Calculated properties

With HSE06 on r2SCAN+rVV10 geometries, we obtain for B3-type AlN with cation-site occupancies of 8.33% Sr and 8.33% Ge (stress-free, Al₄₀Sr₄Ge₄N₄₈ SQS supercell, one configuration) (remark: not checked against measurements) a ΔE_VBM with respect to the wurtzite phase (aligned at anion sites) of 0.18 eV and a conduction band minimum relative to that of the wurtzite phase, anion-aligned of -0.10 eV.
With HSE06 on r2SCAN+rVV10 geometries, we obtain for AlN:Li,Ta (8.33 and 8.33 cat%, respectively), layered hexagonal structure with the layers fixed flat (stress-free, Al₄₀Li₄Ta₄N₄₈ SQS supercell, one configuration) (remark: not checked against measurements) a ΔE_VBM with respect to the wurtzite phase (aligned at anion sites) of 0.26 eV and a conduction band minimum relative to that of the wurtzite phase, anion-aligned of 0.42 eV.
With HSE06 on r2SCAN+rVV10 geometries, we obtain for GaN:Li,Si (2.08 and 4.17 cat%, respectively), layered hexagonal structure with the layers fixed flat (stress-free, Ga₄₅Si₂LiN₄₈ SQS supercell, one configuration) (remark: not checked against measurements) a ΔE_VBM with respect to the wurtzite phase (aligned at anion sites) of 0.13 eV and a conduction band minimum relative to that of the wurtzite phase, anion-aligned of -0.03 eV.
With HSE06 on r2SCAN+rVV10 geometries, we obtain for B3-type Al₀.₆₇Sc₀.₃₃N with cation-site occupancies of 4.17% Mg and 4.17% Ti (stress-free, Al₂₈Sc₁₆Ti₂Mg₂N₄₈ SQS supercell, one configuration) (remark: not checked against measurements) a ΔE_VBM with respect to the wurtzite phase (aligned at anion sites) of 0.12 eV and a conduction band minimum relative to that of the wurtzite phase, anion-aligned of -0.08 eV.
With HSE06 on r2SCAN+rVV10 geometries, we obtain for rock salt Zn0.67Mg0.33O with Li on 4.17% of the cation sites and compensating vacancies on 2.08% of the O sites (stress-free, one quasi-random Zn30Mg16Li2O47 cell) (remark: not checked against measurements) a ΔE_VBM with respect to the wurtzite phase (aligned at anion sites) of 0.35 eV and a conduction band minimum relative to that of the wurtzite phase, anion-aligned of -0.06 eV.
Calculations on rock salt GaN with Be on 8.33% of the cation sites and Sn on 8.33% of the cation sites (stress-free, one quasi-random Ga40Be4Sn4N48 cell) with HSE06 on r2SCAN+rVV10 geometries (remark: not checked against measurements) yield a ΔE_VBM with respect to the wurtzite phase (aligned at anion sites) of -0.08 eV and a conduction band minimum relative to that of the wurtzite phase, anion-aligned of -0.48 eV.
Calculations on rock salt-type ZnS:Cd (41.7% of cations) (stress-free, Zn₂₈Cd₂₀S₄₈ SQS supercell, one configuration) with HSE06 on r2SCAN+rVV10 geometries (remark: not checked against measurements) yield a ΔE_VBM with respect to the wurtzite phase (aligned at anion sites) of 0.09 eV and a conduction band minimum relative to that of the wurtzite phase, anion-aligned of -0.64 eV.
With HSE06 on r2SCAN+rVV10 geometries, we obtain for layered hexagonal (held flat) AlN with Zn on 12.5% of the cation sites and Ge on 12.5% of the cation sites (stress-free, one quasi-random Al36Zn6Ge6N48 cell) (remark: not checked against measurements) a ΔE_VBM with respect to the wurtzite phase (aligned at anion sites) of 0.94 eV and a conduction band minimum relative to that of the wurtzite phase, anion-aligned of 0.17 eV.
With HSE06 on r2SCAN+rVV10 geometries, we obtain for Zr-doped zinc-blende Zn₀.₆₇Mg₀.₃₃O (2.08% of cation sites) with 2.08% compensating cation vacancies (stress-free, Zn₃₀Mg₁₆ZrO₄₈ SQS supercell, one configuration) (remark: not checked against measurements) a ΔE_VBM with respect to the wurtzite phase (aligned at anion sites) of 0.16 eV and a conduction band minimum relative to that of the wurtzite phase, anion-aligned of -0.16 eV.
Calculations on Ge-doped rocksalt Zn₀.₆₇Mg₀.₃₃O with Ge on 4.17% of cation sites and charge-compensating cation vacancies on 4.17% (stress-free, Zn₂₈Mg₁₆Ge₂O₄₈ SQS supercell, one configuration) with HSE06 on r2SCAN+rVV10 geometries (remark: not checked against measurements) yield a ΔE_VBM with respect to the wurtzite phase (aligned at anion sites) of -0.13 eV and a conduction band minimum relative to that of the wurtzite phase, anion-aligned of 0.62 eV.
With HSE06 on r2SCAN+rVV10 geometries, we obtain for B3-type GaN with cation-site occupancies of 25% Ca and 25% Sn (stress-free, Ga₂₄Ca₁₂Sn₁₂N₄₈ SQS supercell, one configuration) (remark: not checked against measurements) a ΔE_VBM with respect to the wurtzite phase (aligned at anion sites) of -0.08 eV and a conduction band minimum relative to that of the wurtzite phase, anion-aligned of -0.01 eV.
With HSE06 on r2SCAN+rVV10 geometries, we obtain for rock salt-type GaN:Fe (8.33% of cations) (stress-free, Ga₄₄Fe₄N₄₈ SQS supercell, one configuration) (remark: not checked against measurements; an electronic state is unsure) a ΔE_VBM with respect to the wurtzite phase (aligned at anion sites) of 0.15 eV and a conduction band minimum relative to that of the wurtzite phase, anion-aligned of -0.86 eV.
With HSE06 on r2SCAN+rVV10 geometries, we obtain for Mg/Si co-doped rocksalt Al₀.₆₇Sc₀.₃₃N with 8.33% Mg and 8.33% Si on the cation sites (stress-free, Al₂₄Sc₁₆Si₄Mg₄N₄₈ SQS supercell, one configuration) (remark: not checked against measurements) a ΔE_VBM with respect to the wurtzite phase (aligned at anion sites) of 0.78 eV and a conduction band minimum relative to that of the wurtzite phase, anion-aligned of -0.59 eV.
Calculations on Al₀.₇₅Sc₀.₂₅N:Zn,Zr (8.33 and 8.33 cat%, respectively), layered hexagonal structure with the layers fixed flat (stress-free, Al₂₈Sc₁₂Zr₄Zn₄N₄₈ SQS supercell, one configuration) with HSE06 on r2SCAN+rVV10 geometries (remark: not checked against measurements) yield a ΔE_VBM with respect to the wurtzite phase (aligned at anion sites) of 0.63 eV and a conduction band minimum relative to that of the wurtzite phase, anion-aligned of -0.12 eV.
Calculations on Be/Ti co-doped rocksalt GaN with 12.5% Be and 12.5% Ti on the cation sites (stress-free, Ga₃₆Be₆Ti₆N₄₈ SQS supercell, one configuration) with HSE06 on r2SCAN+rVV10 geometries (remark: not checked against measurements) yield a ΔE_VBM with respect to the wurtzite phase (aligned at anion sites) of -0.07 eV and a conduction band minimum relative to that of the wurtzite phase, anion-aligned of -0.06 eV.
Calculations on scandium-doped, cation-deficient Zn₀.₆₇Mg₀.₃₃O, hexagonal BN-like polymorph with planarity enforced, 12.5% dopant and 6.25% compensating vacancies on cation sites (stress-free, Zn₂₃Mg₁₆Sc₆O₄₈ SQS supercell, one configuration) with HSE06 on r2SCAN+rVV10 geometries (remark: not checked against measurements) yield a ΔE_VBM with respect to the wurtzite phase (aligned at anion sites) of 0.14 eV and a conduction band minimum relative to that of the wurtzite phase, anion-aligned of 0.09 eV.
With HSE06 on r2SCAN+rVV10 geometries, we obtain for layered hexagonal (held flat) Al0.75Sc0.25N with Si on 8.33% of the cation sites and C on 8.33% of the anion sites (stress-free, one quasi-random Al32Sc12Si4C4N44 cell) (remark: not checked against measurements) a ΔE_VBM with respect to the wurtzite phase (aligned at anion sites) of 0.84 eV and a conduction band minimum relative to that of the wurtzite phase, anion-aligned of -0.23 eV.
Calculations on B3-type GaN with cation-site occupancies of 6.25% Zn and 2.08% W (stress-free, Ga₄₄Zn₃WN₄₈ SQS supercell, one configuration) with HSE06 on r2SCAN+rVV10 geometries (remark: not checked against measurements) yield a ΔE_VBM with respect to the wurtzite phase (aligned at anion sites) of -0.11 eV and a conduction band minimum relative to that of the wurtzite phase, anion-aligned of 0.22 eV.
Calculations on AlN:Mg,W (25 and 8.33 cat%, respectively), layered hexagonal structure with the layers fixed flat (stress-free, Al₃₂Mg₁₂W₄N₄₈ SQS supercell, one configuration) with HSE06 on r2SCAN+rVV10 geometries (remark: not checked against measurements) yield a ΔE_VBM with respect to the wurtzite phase (aligned at anion sites) of 0.25 eV and a conduction band minimum relative to that of the wurtzite phase, anion-aligned of -0.64 eV.